{"compound": "F6 Hg2 Sn1", "space_group": "P-31m", "method": "SevenNet-0 (machine-learned potential)", "shear modulus (Hill average) [GPa]": 9.18, "Young's modulus (Hill average) [GPa]": 23.93, "elastic constant C11 [GPa]": 30.91, "elastic constant C12 [GPa]": 17.44, "elastic constant C13 [GPa]": 16.18, "elastic constant C33 [GPa]": 23.44}